First-principles data

the TiSi(210) slab with one Ir atom substituted at the Si site 5.0 Å below its Si/Ti-terminated surface (a > c > b) was studied in rev-vdW-DF2, where its height of Ir above the clean surface's top atoms equals -4.86 Å, its displacement of Ir from the lattice site equals 0.14 Å, its distance from Ir to the nearest Si equals 2.42 Å, its distance from Ir to the nearest Ti equals 2.53 Å, its Bader charge of Ir equals -2.01 e and its largest displacement of a host atom equals 0.12 Å.